DFT results

vdW-DF-cx run on AuGaTe2 [P1, #1] finished: E_form = -0.04 eV/atom
PBEsol run on NaZnAsO4 [I-4] finished: E_form = -1.55 eV/atom
HSE06 run on YVO4 (yttrium orthovanadate) [P4/nbm, #125] (remark: doubtful: it includes the strain energy of another functional's geometry) finished: E_form = -3.10 eV/atom
MACE-MPA-0 (machine-learned potential) run on BaHgIn3 [I-4m2, #119] finished: E_form = -0.37 eV/atom
r²SCAN run on Ag5Cu [P-3m1] finished: E_form = 0.06 eV/atom
PBEsol run on NaNSe3 [R-3c, #167] finished: E_form = 0.21 eV/atom
PET-OMat-S (machine-learned potential) run on CsRbK2ZnP2 [R3m, #160] finished: E_form = -0.39 eV/atom
r²SCAN run on Ti4VPd3 [P4/mmm] finished: E_form = -0.40 eV/atom
SCAN run on NaLiAl2Se4 [I-4] (remark: doubtful: it includes the strain energy of another functional's geometry) finished: E_form = -1.21 eV/atom
MACE-MPA-0 (machine-learned potential) run on Rb2NaAuO [P4/mmm, #123] finished: E_form = -0.79 eV/atom
r²SCAN run on NaGeSb [P63mc, #186] finished: E_form = -0.25 eV/atom
r²SCAN run on Au8SF6 [R-3, #148] finished: E_form = -0.53 eV/atom